First-principles data

Within r2SCAN, Se on N's site at the threading mixed (a+c) dislocation in GaN [P63mc] (Burgers vector 1/3⟨11-23⟩, line along [0001], glide plane (1-100), lowest core structure found, one defect per 10.4 Å of line) is found to have a shortest bond length of Se at the dislocation core in the +1 charge state of 2.40 Å, a q_Löwdin(Se) at the dislocation core, defect charge q = +1 of -0.03 e, a distance r from the core center, most stable site, charge state +1 of 3.8 Å and an excess Voronoi volume, in the undecorated dislocation core, of the lowest-energy site for defect charge +1 of 15.9 %.
Se on Si's site at the perfect screw dislocation in Si [Fd-3m] (Burgers vector 1/2⟨110⟩, line along ⟨110⟩, core structure: glide set, reconstructed with a double period, one defect per 15.4 Å of line) was studied in r2SCAN, where its shortest bond length of Se at the dislocation core in the +1 charge state equals 2.36 Å, its q_Löwdin(Se) at the dislocation core, defect charge q = +1 equals 0.02 e, its Hirshfeld magnetic moment of Se at the dislocation core in charge state +1 equals 0.04 μ_B, its distance r from the core center, most stable site, charge state +1 equals 1.0 Å and its excess Voronoi volume, in the undecorated dislocation core, of the lowest-energy site for defect charge +1 equals 4.5 %.